Calculated properties

Task: estimate the r2SCAN+rVV10 result for an S atom (bonded to H and C, and to 2 Ru of the surface) of intact adsorbed BuSH on clean (0001) surface of ruthenium (surface coverage 0.99 nm⁻²) (remark: at best metastable, as a reacted form is lower).
Answer: d(S–H) 1.36 Å, d(S–C) 1.85 Å, shortest adsorbate–surface S–Ru distance 2.30 Å, d_max(S–Ru_surf) 2.33 Å and vertical position with respect to the top non-H surface atom prior to adsorption 1.9 Å

Q: What does ωB97M-V//r2SCAN+rVV10 with a CCSD(T) cluster correction give for the etch step (*Si)2GeF2 + HF(g) + H2O(g) → (*Si)GeF3 + *SiH + H2O(g) (HF breaking the Ge-Si back bond, with H2O as the proton's relay; once the site has reacted with 1 HF) on Si0.5Ge0.5(100)-(2×1), with one H on each dimer atom (reactant-state bonds at one Ge centre: r(Ge–F) = 1.74/1.76 Å, r(Ge–Si) = 2.39/2.39 Å, cell area = 1.22 nm²) (remark: not checked against measurements; one random arrangement of the alloy)?
A: The coadsorption energy of the two molecules before reaction (negative = bound) is -0.87 eV, the net reaction energy including product desorption, relative to the separated reactants is 0.05 eV and the reaction energy to the adsorbed products, referenced to the separated reactants, excluding desorption is -0.33 eV.

Task: estimate the transition-state theory on optB88-vdW//r2SCAN+rVV10 result for the reaction N-H* + HfCl4 → N-HfCl3* + HCl at a full inhibitor layer of 1,2-ethanedithiol (bound by ethanedithiol + NH2* → C2H5S2* + NH3; 3.4 per nm²), less one molecule per cell, on amorphous Si3N4 surface with 4.3 NH2 nm⁻² and 4.3 NH nm⁻² (in-plane cell area 1.16 nm², pressure of the gas 10 Pa) (remark: not checked against measurements; a lower path may exist; an unconfirmed saddle; its edge-sharing tetrahedra may be unusually reactive; one patch of a glass that a learned potential made; other bonds change too; the reference layer relaxed to a lower form; the slab has a lower form; with estimated vibrations).
Answer: log10 of the net turnover frequency in s⁻¹ at 150 °C, neglecting competing reactions -5.5, log10 of the net turnover frequency in s⁻¹ at 250 °C, neglecting competing reactions -4.1 and log10 of the net turnover frequency in s⁻¹ at 350 °C, neglecting competing reactions -3.7

Q: What does PBEsol (partly with r2SCAN force constants) + T-matrix and Boltzmann transport give for a Sb(Al) center in corundum (aluminium oxide) (q = -2, Sb relaxed off-site, no electron–phonon scattering, defect density 1e20 cm⁻³, isotropic average) (remark: the same calculation in r2SCAN missed its lab check on dopants that give free carriers; the defect's scattering is probably a little low; may not be converged in the phonon mesh; the change in the bonds probably reaches beyond the atoms calculated)?
A: The phonon thermal conductivity at 300 K with defect-induced force-constant changes but no mass difference is 26.0 W/mK.

Q: What does DLPNO-CCSD(T)/CBS//B3LYP-D4 plus ωB97M-V/SMD solvation give for F⁻-induced Si–N bond scission in Si(NH2)2F-NHSiH3 (a cluster representing silicon nitride) in water (extra explicit waters: 2, etchant: 1 M, mechanism: associative) (remark: this method missed its lab check; in ωB97M-V/SMD it lies below a neighboring minimum, so is no barrier from that side)?
A: The ΔG‡ of TS4 (H transfer) measured from the separated reactants at 25 °C is 53.9 kJ/mol.

Task: estimate the r²SCAN result for silicon diffusion by exchange with a vacancy in titanium trialuminide [#139] (Al-site species + V_Al pair, chemical-potential range cut off by elemental precipitation or spontaneous vacancies, stability against other compounds not imposed) (remark: this method missed its lab check; an upper bound; diffusion in real samples may be far faster).
Answer: diffusion activation energy at the equilibrium vacancy concentration under Ti-rich conditions 2.97 eV and diffusion activation energy at the equilibrium vacancy concentration under Al-rich conditions 3.55 eV

Task: estimate the scalar-relativistic CCSD(T) result for an isolated neutral Ca–Cd atom pair (lowest-energy state found, zero impact parameter, as a function of c.m. collision energy) (remark: not checked against measurements).
Answer: distance of closest approach at 1000 eV 0.597 Å and distance of closest approach at 3000 eV 0.4061 Å

Task: estimate the rev-vdW-DF2 on r2SCAN+rVV10 geometries result for the reaction Si-H + H2O → Si-OH + H2 of one molecule with one Si-H bond in a-SiCN:H with 39 at.% H (modeled as Si36N22C28H54) (at one 1.48 Å bond picked for a low product, with the attacked Si bonded to 2 H, 1 N and 1 C, and the leaving H to 1 Si) (remark: barely checked against measurements; the glass is a bond-switching model; probably about 0.2 eV too low, to judge by coupled cluster on molecules).
Answer: transition-state energy relative to the gas-phase molecule and pristine glass 1.25 eV and reaction barrier measured from the molecule's most stable state beside the bond 1.60 eV

Q: What does HSE give for HfRh3 [#221] (remark: not checked against measurements)?
A: The Sharvin conductance per unit area through the (001) plane is 0.884 ×10¹⁵ S/m², the Sharvin conductance per unit area through the (110) plane is 0.922 ×10¹⁵ S/m², the Sharvin conductance per unit area through the (111) plane is 0.960 ×10¹⁵ S/m² and the ballistic conductance per area, mean over all planes is 0.930 ×10¹⁵ S/m².

Q: What does r2SCAN+rVV10 give for a free-standing (100) film of 6 cation layers cut from non-polar orthorhombic (Pbcn) Hf0.5Zr0.5O2 (indexed on a 4.9 × 5.7 × 5.2 Å cell, Hf and Zr in alternate planes, in-plane lattice relaxed, with areas as cut, bare) (remark: not checked against measurements)?
A: The surface energy σ (mean of both faces) is 2.2 J/m², the excess energy over the monoclinic bulk crystal (space group P21/c) is 808.9 meV per cation, the total energy of the corresponding bulk phase relative to the bulk m-phase (P21/c) is 131.9 meV per cation and the unsigned vacuum potential jump ΔV_vac between opposite faces is 0.00 eV.

Q: What does ωB97M-V//PBE0-D3(BJ) give for the gas-phase reaction RuCpMe(CO)2 → RuCp(CO)2 + Me (remark: not checked against measurements)?
A: The reaction enthalpy for bond cleavage at 298 K is 231.5 kJ/mol, the reaction Gibbs free energy at 298 K and 1 bar is 182 kJ/mol, the reaction Gibbs free energy at 500 K and 1 bar is 148 kJ/mol and the reaction Gibbs free energy at 700 K and 1 bar is 115 kJ/mol.

Q: What does HSE give for Mg on Si's site in 3C-SiC [F-43m] (in its lowest form at each charge) (remark: not checked against measurements)?
A: The change in charged-state formation energy at EF = VBM, q = -2, hydrostatic ΔV/V = -1.5% is 178 meV, the change in charged-state formation energy at EF = VBM, q = -2, hydrostatic ΔV/V = +1.5% is -178 meV, the formation energy relative to the unstrained crystal at -2% biaxial strain in the (001) plane, most stable orientation, defect charge -2, Fermi energy at the valence band edge is 121 meV, the formation energy relative to the unstrained crystal at +2% biaxial strain in the (001) plane, most stable orientation, defect charge -2, Fermi energy at the valence band edge is -638 meV, the ΔE_form (-1% strain, uniaxial stress ∥ [110], q = -2, EF at VBM, most stable orientation) is -58 meV and the ΔE_form (+1% strain, uniaxial stress ∥ [110], q = -2, EF at VBM, most stable orientation) is -167 meV.